{"formula": "InGaZnO4", "sg": "P2/m", "case": "Si on Ga's site next to a vacancy of Ga, Ga and Zn ordered in rows, charge -1, spin 1/2, about C1 symmetry, nucleus: Ga with 5 O at 1.85 to 2.20 Å, 1.89 Å from the atom with the most spin", "xc": "PBEsol on HSE06 geometries", "remark": "this charge is never the stable one; the isotropic part lacks core polarization", "isotropic hyperfine parameter a(⁶⁹Ga) [MHz]": -71.4, "dipolar hyperfine coupling T(⁶⁹Ga) (A∥ = A_iso + 2T) [MHz]": -0.45}
{"formula": "3C-GaP", "case": "V_Ga defect, charge 0, spin 3/2, about Td symmetry, nucleus: Ga with 4 P at 2.36 Å, 7.16 Å from the atom with the most spin, mean of 4 alike", "xc": "PBEsol on HSE06 geometries", "remark": "the isotropic part lacks core polarization", "isotropic hyperfine parameter a(⁶⁹Ga) [MHz]": -1.07, "dipolar hyperfine coupling T(⁶⁹Ga) (A∥ = A_iso + 2T) [MHz]": 0.04}
{"formula": "cubic GaAs", "case": "Cl_As defect, charge +1, spin 1/2, about C3v symmetry, nucleus: Ga with 4 As at 2.45 Å, 4.0 Å from the atom with the most spin, mean of 3 alike", "xc": "HSE06", "remark": "this charge is never the stable one; the isotropic part lacks core polarization", "isotropic hyperfine parameter a(⁶⁹Ga) [MHz]": 167, "dipolar hyperfine coupling T(⁶⁹Ga) (A∥ = A_iso + 2T) [MHz]": 5.55}
{"formula": "monoclinic Ga2O3", "case": "O_i defect, charge +1, spin 1/2, about C1 symmetry, nucleus: Ga with 4 O at 1.83 to 1.88 Å, 2.84 Å from the atom with the most spin", "xc": "PBEsol on HSE06 geometries", "remark": "the isotropic part lacks core polarization", "isotropic hyperfine parameter a(⁶⁹Ga) [MHz]": -7.26, "dipolar hyperfine coupling T(⁶⁹Ga) (A∥ = A_iso + 2T) [MHz]": 0.31}
{"formula": "wurtzite GaN", "case": "V_N-As_N, charge 0, spin 1/2, about Cs symmetry, nucleus: Ga with 4 N at 1.94 to 1.95 Å, 3.2 Å from the atom with the most spin, mean of 2 alike", "xc": "PBEsol on HSE06 geometries", "remark": "the isotropic part lacks core polarization", "isotropic hyperfine parameter a(⁶⁹Ga) [MHz]": 54.2, "dipolar hyperfine coupling T(⁶⁹Ga) (A∥ = A_iso + 2T) [MHz]": 2.21}